DFT results

crystal; space group; method; result
TiIn2; P4/mmm; DFT-r2SCAN; "avg. Bader charge (Ti) 0.89 e; avg. Bader charge (In) -0.45 e"
Ag6(AsF6)F6; R-3; DFT-r2SCAN; "avg. Bader charge (Ag) 0.88 e; avg. Bader charge (As) 3.24 e; avg. Bader charge (F) -0.71 e"
Pb4SeS3; R-3m; r2SCAN+rVV10; "avg. Bader charge (Pb) 1.03 e; avg. Bader charge (Se) -0.95 e; avg. Bader charge (S) -1.06 e"
Ba3YRhO6; R-3c; DFT-r2SCAN; "avg. Bader charge (Ba) 1.53 e; avg. Bader charge (Y) 2.11 e; avg. Bader charge (Rh) 1.19 e; avg. Bader charge (O) -1.31 e"
C6H14N4S2; P-1; r2SCAN+rVV10; "avg. Bader charge (C) 0.34 e; avg. Bader charge (H) 0.20 e; avg. Bader charge (N) -1.28 e; avg. Bader charge (S) 0.14 e"
HfTiFe; Imma; DFT-r2SCAN; "avg. Bader charge (Hf) 0.87 e; avg. Bader charge (Ti) 0.61 e; avg. Bader charge (Fe) -1.48 e"
ZnGeO3; Pmma; DFT-r2SCAN; "avg. Bader charge (Zn) 1.40 e; avg. Bader charge (Ge) 2.46 e; avg. Bader charge (O) -1.28 e"
SrCu2Al3; Cmcm; DFT-r2SCAN; "avg. Bader charge (Sr) 1.28 e; avg. Bader charge (Cu) -1.52 e; avg. Bader charge (Al) 0.58 e"
CsCl-type LuPd; -; DFT-r2SCAN; "avg. Bader charge (Lu) 1.59 e; avg. Bader charge (Pd) -1.59 e"
CuGaSnS4; I-4; DFT-r2SCAN; "avg. Bader charge (Cu) 0.54 e; avg. Bader charge (Ga) 1.30 e; avg. Bader charge (Sn) 1.56 e; avg. Bader charge (S) -0.85 e"
NaAgCuBr5; C2/c; r2SCAN+U+rVV10; "avg. Bader charge (Na) 0.90 e; avg. Bader charge (Ag) 0.67 e; avg. Bader charge (Cu) 0.75 e; avg. Bader charge (Br) -0.46 e"
Ca5As3; P63/mcm; r2SCAN+rVV10; "avg. Bader charge (Ca) 1.34 e; avg. Bader charge (As) -2.12 e"
RbLuPo2; R-3m; r2SCAN+rVV10; "avg. Bader charge (Rb) 0.76 e; avg. Bader charge (Lu) 1.77 e; avg. Bader charge (Po) -1.26 e"
Np2O2BrCl; P4mm; r2SCAN+U; "avg. Bader charge (Np) 2.11 e; avg. Bader charge (O) -1.35 e; avg. Bader charge (Br) -0.73 e; avg. Bader charge (Cl) -0.79 e"
Ra3Co2H12; P-3m1; DFT-r2SCAN; "avg. Bader charge (Ra) 1.54 e; avg. Bader charge (Co) 0.42 e; avg. Bader charge (H) -0.45 e"
Ti2CrNiIr2Al2; P-4m2; DFT-r2SCAN; "avg. Bader charge (Ti) 1.44 e; avg. Bader charge (Cr) 0.15 e; avg. Bader charge (Ni) -0.66 e; avg. Bader charge (Ir) -3.05 e; avg. Bader charge (Al) 1.87 e"